## monoclinic HfO2 (No. 14), Si-W pair (Si_{Hf}–W_{Hf}), spin-polarized, total moment 2 μB at charge state 0 and 1 μB at charge state -1, not the lowest-energy structure but a metastable one at charge state -1
r²SCAN + one-dimensional multiphonon theory with HSE06 coupling results
remark: from an extrapolated curve; near or past the s-wave limit, so it only shows fast capture; such values missed their lab check badly, and real capture can be far faster
direct multiphonon capture cross-section at 300 K (electron capture at charge 0): 1.9e-14 cm²

## non-crystalline In–Ga–Zn oxide with [In]:[Ga]:[Zn] = 1:3:2, O atom (neighbours Ga at 1.78 Å (which has 4 O), In at 2.04 Å (5 O), In at 2.13 Å (5 O)), defect-free, melt-quenched sample 8, broadened by 1 eV, energy scale aligned to the experimental peak of ZnO
LAK with a full core hole on r²SCAN geometries results
remark: not checked against measurements; a learned potential made the glass
peak cross-section of the O K-edge absorption (1st of 3 peaks): 0.80 Mb
peak cross-section of the O K-edge absorption (2nd of 3 peaks): 0.78 Mb
peak cross-section of the O K-edge absorption (3rd of 3 peaks): 1.00 Mb

## intermediate in the aqueous cleavage of the Si-O bond of Si(OH)3-OPO(OH)2 (a cluster model of phosphosilicate glass) by OH⁻ with N(CH3)4⁺, 3 further explicit waters, etchant at 1 mol/L, its parts already together, associative path; at this point: adduct
B3LYP-D4/C-PCM results
Si-O distance (bond to the leaving group): 1.825 Å

## rocksalt MgO, Rh-for-Mg substitution, μ_tot(q = 0) = 1 μB, μ_tot(q = -1) = 2 μB
r2SCAN meta-GGA results
remark: such values missed their lab check
emission width at 0 K (hole capture at charge -1): 0.68 eV

## unfunctionalized AlN(10-10), ordered monolayer of the amine C8H19N (R-NH2 → RNH2*, R = octyl), surface density 3.24 molecules per nm², 1 in each cell
BEEF-vdW on rev-vdW-DF2 geometries results
remark: this kind of calculation missed its lab check; such changes were mostly too negative; protons moved, so the layer isn't quite the equation's product
change in work function on coating (the step in the vacuum level, with no band bending): -0.23 eV

## a shorted capacitor of tetragonal (P4mm) PbTiO3 (001) between Ru-ended RuAl(001) electrodes, 16 cation planes thick, ending in TiO2 below and PbO above, CsCl-type RuAl strained to fit the film, abrupt single-domain model, polarized toward the top interface
r²SCAN+rVV10 results
remark: not checked against measurements
mean out-of-plane polar cation-anion offset in the bulk: 0.41 Å

## the aqueous cleavage of the Ga-N bond of GaF2(H2O)-NHGa(OH)2(H2O) (a cluster model of GaN) by OH⁻, 3 further explicit waters, etchant at 1 mol/L, hydrolysis
ωB97M-V/SMD//B3LYP-D4 results
remark: this method missed its lab check; includes the metal's uptake of water; the metal may hold too few waters; forms with a further bridge, which can be much lower, were left out
electronic energy of the reactant complex relative to the separated reactants: -147.3 kJ/mol
electronic energy of the transition state relative to the separated reactants (Ga-N breaks): -89.0 kJ/mol
electronic energy of the product complex relative to the separated reactants: -151.1 kJ/mol

## Si2H6 decomposition (Si2H6* → 2 SiH3*) on Si-terminated tetragonal WSi2(112) predosed with 8.0 Cl per nm², surface cell area 1.24 nm²
optB88-vdW//rev-vdW-DF2 results
remark: the same calculation in rev-vdW-DF2 missed its lab check on clean surfaces' barriers; the surface itself rearranges; the layer has a lower arrangement that the search missed; may include a further rebuilding of the surface; no saddle, and the path may rise further
energy of the proposed path's top above the adsorbed reactant: 2.96 eV
energy of the proposed path's top above the separately adsorbed products: 2.38 eV

## hydrogen interstitial defect in amorphous In-Ga-Zn oxide of metal composition In:Ga:Zn = 1:1:4, N = 156 atoms, sample 4
HISS + transition-state theory with r²SCAN prefactors results
remark: a learned potential made the glass; the activation energy is too high, to judge by measurements
log10 of the defect's diffusivity in cm²/s (at 100 °C, Fermi level at the conduction band minimum, with trapping at charge -1): -26.5
log10 of the defect's diffusivity in cm²/s (at 200 °C, Fermi level at the conduction band minimum, with trapping at charge -1): -21.3
log10 of the defect's diffusivity in cm²/s (at 300 °C, Fermi level at the conduction band minimum, with trapping at charge -1): -17.8
log10 of the defect's diffusivity in cm²/s (at 400 °C, Fermi level at the conduction band minimum, with trapping at charge -1): -15.4

## gas-phase dissociative ionization e⁻ + CoCp(CO)(SMe2) → CoCp(CO)⁺ + Me2S + 2 e⁻
r²SCAN-D4//ωB97X-D3(BJ) results
remark: not checked against measurements; the double hybrid and the other functionals disagree; a ground state's spin is unsure
thermochemical threshold energy at 0 K: 8.70 eV

## dehydrated a-SiO2 surface carrying free OH groups (1.4 per nm²) alongside strained, exposed Si atoms, C atom (in C2H6Al; bonded to 3 H and Al; one of 2 alike) of the adsorbed product of the step O-H* + AlMe3 → O-AlMe2* + CH4, surface coverage 0.69 nm⁻²
r²SCAN on r²SCAN+rVV10 geometries results
remark: one small patch, and a learned potential made the glass; the surface is metastable, as it has a lower form; the product may have lower forms
Bader charge of C (ground state): -0.68 e
Bader charge of C (with the core hole, counting its charge): -1.38 e
adsorbate's gain of Bader electrons with the core hole (which overstates the charge transfer): 0.09
range of the initial-state C 1s shifts over the like atoms (highest less lowest): 0.06 eV

## single Mg adatom on clean InP(110)
rev-vdW-DF2 results
remark: the same calculation in r2SCAN+rVV10 missed its lab check on barriers; the adatom is metastable, as it's lower once it enters or rearranges the surface
hopping diffusion barrier in the easiest direction: 0.675 eV
hopping diffusion barrier in the second easiest direction: 1.111 eV

## Si0.5Ge0.5(100)-(2×1), with one H on each dimer atom, etch step (*GeH)(*Si)2SiH + Cl2(g) → (*Si)2SiHCl + *GeHCl (Cl2 breaking the Si-Ge dimer bond), at the Si that starts bonded to H at 1.49, Si at 2.35, Si at 2.36 and Ge at 2.46 Å, whose 2.46 Å bond breaks, 1.22 nm² cell
r²SCAN+rVV10 results
remark: one random arrangement of the alloy; the molecule's second half may instead land elsewhere or escape
length of the new Si-Cl bond in the product: 2.06 Å
length of the new Ge-Cl bond in the product: 2.18 Å

## single antimony adatom at an A-type step, with its square microfacet, on Re(0001)
transition-state theory on PBEsol with r²SCAN+rVV10's prefactor results
remark: the same calculation in r2SCAN+rVV10 missed its lab check on barriers
rate per path of hopping along the step's foot (25 °C): 0.014 s⁻¹
rate per path of hopping along the step's foot (100 °C): 11 s⁻¹
rate per path of hopping along the step's foot (250 °C): 22000 s⁻¹
rate per path of hopping along the step's foot (400 °C): 1.5e+06 s⁻¹

## corundum (Al2O3), C-Si pair (C_{Al}–Si_{Al}), charge state +1, C3 symmetry
HSE06 at r²SCAN's lattice results
mean distance from C to 3 O neighbours (for the defect's C): 1.389 Å
mean distance from Si to 3 O neighbours (for the defect's Si): 1.760 Å

## bare Si(100)-p(2×2) with asymmetric dimers, reaction H2O → OH* + H* (dissociative adsorption), 1.18 nm² supercell
HSE06-D3(BJ)//r²SCAN+rVV10 results
remark: its k-points omit Γ, so the gap may be too wide; the path was followed in a higher electronic state
theoretical gap of the thin slab with its surface states (with the products adsorbed): 0.92 eV

## SiH3Cl(ads) → SiH3(ads) + Cl(ads) over F-precovered (12.3 per nm²) Ru/Si-terminated RuSi(110) of the CsCl type, surface cell area 0.97 nm²
RPBE//rev-vdW-DF2 results
remark: the surface itself rearranges; the layer rearranges into a lower form than its reference; the layer has a lower arrangement that the search missed; the barrier may be far too high, as the path may not begin at the reactant's lowest pose; counts from the reactant's rearranged layer; the top may be too high, as its layer is in a higher form than the reactant's; may include a further rebuilding of the surface; only an estimate, as no saddle converged
reverse activation barrier from the separately adsorbed products: 1.29 eV

## non-crystalline In–Ga–Zn oxide with [In]:[Ga]:[Zn] = 5:1:3, O atom (neighbours Zn at 1.88 Å (which has 4 O), In at 2.05 Å (5 O), In at 2.09 Å (6 O); 3.1 Å from the defect) at interstitial H (charge -1; as H on metal; nearest metals In at 1.8 Å, In at 2.0 Å, Zn at 2.5 Å, Zn at 2.7 Å and In at 2.9 Å)
LAK on r²SCAN geometries results
remark: such values missed their lab check; a learned potential made the glass; usually not the lowest form at this charge
quadrupole coupling C_Q of ¹⁷O: 3.90 MHz
field-gradient asymmetry η: 0.54

## an As dangling bond (backed by one Al, one Ga and one In) near the interface of Al2O3 on As-terminated In0.5Ga0.5As(001), 1.1 Å into the In0.5Ga0.5As from interface 1, the upper As-terminated (001) face of In0.5Ga0.5As against Al2O3, total charge 0, reaction: As-H + H2O → As-OH + H2
r²SCAN+rVV10 results
remark: one path at one site in one model; an end point may not be fully relaxed; may include a change elsewhere in the stack; the path dips below its end; not checked against measurements
reaction energy (final less initial state): 1.17 eV

## single H trapped at an O vacancy in amorphous In–Sc–O with an In:Sc cation ratio of 5:1, average over sites, Fermi energy at the conduction band bottom, with respect to ½O2 and ½H2
HISS results
remark: a learned potential made the glass; not checked against measurements
formation energy (charge +1): 3.78 eV

## monoclinic Ga2O3, Be-Li pair (Be_{Ga}–Li_{Ga}), charge -2, spin 1/2, on the Ga site with 4 O at a mean 1.84 Å and the Ga site with 6 O at a mean 2.00 Å, about C1 symmetry, nucleus: Ga with 4 O at 1.82 to 1.86 Å, 3.57 Å from the atom with the most spin
PBEsol on HSE06 geometries results
quadrupole coupling eQVzz/h of ⁶⁹Ga: -19.9 MHz
net spin on the atom (in its Voronoi cell): 0.000 electrons

## (010) surface of NiSi (indexed in Pnma with b as the shortest axis), initially clean, following adsorption of 14.2 nitrogen atoms per nm², reaction 1/2 N2(g) → N(surface), 1.13 nm² surface cell
rev-vdW-DF2//r²SCAN+rVV10 results
remark: not checked against measurements; a rebuilt layer, which a real surface needn't reach; the starting surface has a lower form
mean reaction energy (from zero up to this coverage): -0.80 eV
mean reaction energy (from 10.6 per nm² up to this coverage): -0.84 eV

## amorphous In-Ga-O with In:Ga = 1:5, O atom (bonded to 1 In and 2 Ga; 2.83 Å from the defect) at an O vacancy with one H 3.2 Å away (charge -1; as H on metal; the missing O was bonded to 3 Ga; the metals nearest to the vacant site are Ga at 1.6 Å, In at 1.8 Å, Ga at 2.1 Å, Ga at 3.1 Å and Ga at 3.4 Å)
r2SCAN meta-GGA results
remark: not checked against measurements; a learned potential made the glass; metals trap two of the electrons, and in HSE06 such forms are almost never as stable as charge +1; without the cell's charged background, about 0.2 eV higher per unit of positive charge; with the core hole its sign may differ
initial-state O 1s binding-energy shift (relative to its element's mean in the defect-free film): -0.92 eV
initial-state O 1s binding-energy shift (relative to the same atom without the defect): -0.85 eV

## face-centered cubic Au, Mo–vacancy pair (Mo_{Au}–v_{Au}), in the lowest-energy configuration along its migration path
RPBE results
local moment on the solute: 2.3 μB
change in the total moment from the defect: 3.5 μB